Simulation summary

m-hafnium(IV) oxide, tin-silicon pair (Sn$_{\mathrm{Hf}}$–Si$_{\mathrm{Hf}}$), charge +1, spin 1/2, about C1 symmetry, nucleus: O with 4 Hf at 2.14 to 2.31 Å, 2.48 Å from the atom with the most spin; HSE; spin-up minus spin-down p occupation in the atom's PAW sphere 0.038 electrons
hydroxylated anatase TiO2(001), with 4.7 terminal OH per nm², surface Ti atom (bonded to 5 O, and to S of the adsorbate; 1.6 Å below the adsorbate-free surface's top heavy atom) beside intact adsorbed HexSH, coverage 0.78 per nm²; r2SCAN on r2SCAN+rVV10 geometries (remark: the real surface's full reconstruction is left out); Ti Bader charge (ground state) 2.29 e; net Bader charge of the core-ionized titanium atom, core-hole charge included 2.08 e
a Si dangling bond (backed by three C) near the interface of nitrided SiO2 on the polar faces of 4H-SiC, 0.7 Å into the 4H-SiC from interface 1, the Si face, (0001), of 4H-SiC against nitrided SiO2, total charge 0, reaction: Si-H + HF → Si-F + H2; r²SCAN (remark: one path at one site in one model; not checked against measurements); activation barrier in the forward direction 1.67 eV
monoclinic HfO2(010) between TiN(001) electrodes, Ti atom (bonded to 1 O at 2.04 Å, 1 C at 2.07 Å and 4 N at 2.08 to 2.26 Å; bonded to the added C; in the electrode's outer plane) at C on N's site (in the electrode's outer plane) in a stack; r²SCAN (remark: one small model of the interface; the stack has a lower, rebuilt form); Ti Bader charge (ground state) 1.94 e
isolated Hf⁰–Hg⁰ atom pair, lowest-energy spin-unrestricted solution found; scalar-relativistic r2SCAN; ⟨S**2⟩ at r = 2.8 Å 2.14
RuTi [Pm-3m], C migration by the interstitial mechanism; r2SCAN + harmonic transition-state theory (remark: not checked against measurements); log₁₀[D(100 °C)/(m² s⁻¹)] -30.8; log₁₀[D(400 °C)/(m² s⁻¹)] -19.9; log₁₀[D(800 °C)/(m² s⁻¹)] -14.9; diffusion E$_a$ (local Arrhenius slope, 400 °C) 1.81 eV; log10 of the diffusion pre-exponential factor D$_0$ (m²/s) at 400 °C -6.4
tetragonal rutile tin(IV) oxide, zinc-tantalum pair (Zn$_{\mathrm{Sn}}$–Ta$_{\mathrm{Sn}}$), global-minimum configuration found for each charge state; HSEsol (remark: the supercell may bias an open shell's anisotropy; not checked against measurements); lowest principal value of the force dipole tensor at defect charge q = 0 (positive when it dilates the crystal) -5.8 eV; middle principal value of the elastic dipole tensor P$_{ij}$ at q = 0 (positive = expands the crystal) -3.2 eV; largest principal value of the elastic dipole tensor in charge state 0 (positive for lattice expansion) 6.9 eV
hydroxylated α-cristobalite SiO$_2$(101) with 4.9 single silanols per nm², reaction O-Cu(hfac)* + HCOOH → O-Cu(O2CH)* + Hhfac (co-reactant's ligand exchange; following O-H* + Cu(hfac)2 → O-Cu(hfac)* + Hhfac; the grafted Cu is bonded to one O of the surface), periodic surface cell, 1.63 nm²; r2SCAN+rVV10; interatomic distance of the newly created Cu-O bond in the reaction product 1.84 Å